Calculated properties

| Formula | System | Functional | Remark | Activation energy barrier (Ea) [eV] | Reverse activation energy from the adsorbed products [eV] | max(Ej − Ei) over all states i and later states j of the reaction path, including the desorbed state [eV] |
|---|---|---|---|---|---|---|
| low-cristobalite SiO2(101) with 4.9 single silanol groups per square nanometre | reaction O-Mo(NtBu)2(NMe2)* → O-MoH(NtBu)2* + MeN=CH2 (β-hydride elimination; following O-H* + Mo(NtBu)2(NMe2)2 → O-Mo(NtBu)2(NMe2)* + HNMe2; the grafted Mo is bonded to one O of the surface), 1.63 nm² cell | RPBE//r2SCAN+rVV10 | not checked against measurements | 2.42 | 0.54 | 2.42 |